DFT (r2SCAN) gives Al$_3$InBSb$_5$ (No. 160) a computed energy band gap of 0.00 eV.

hybrid DFT (HSE06) gives BaAg2GeSSe3 (P1) (-2% uniaxial strain along [100]) a lowest Γ-point phonon frequency excluding acoustic modes (imaginary reported as negative) of 28.99 1/cm.

v2-sregTM predicts that MgCs$_2$H$_4$ (No. 139) (+1.6% uniaxial strain parallel to [100]) has a computed minimum direct band gap of 3.234 eV.

DFT (PBEsol) gives RhVMo$_2$ (No. 123) a DOS near E$_F$ (about ±0.2 eV) of 1.048 states/eV per atom, an average v$_F$ of 3.041 10⁵ m/s, a Voigt–Reuss–Hill shear modulus of 69.89 GPa, a modulus of elasticity (Hill average) of 192.5 GPa, an elastic constant C$_{11}$ of 334.4 GPa and an elastic constant C$_{12}$ of 225.2 GPa.